Calculated properties

We ran r2SCAN on a Ga atom (bonded to 4 O; 3.61 Å from the defect) at an O vacancy (charge 0; the missing O was bonded to 2 In and 1 Zn; nearest metals In at 1.8 Å, Zn at 2.1 Å, In at 2.5 Å, Ga at 3.1 Å and Ga at 3.6 Å) in amorphous InGaZnO4 of low density (5.24 g/cm³) (remark: such values missed their lab check; a learned potential made the glass) and found that its ⁷¹Ga quadrupolar coupling constant C_Q is 18.3 MHz and its EFG asymmetry parameter η is 0.79.